Computed values

Task: estimate the r²SCAN result for Rb2PbCl6 (P-3m1).
Answer: heat of formation -1.55 eV atom⁻¹
Experimentally, Rb2PbCl6 (Fm-3m) has a formation enthalpy of -1293 kJ/mol (single crystal, 298 K).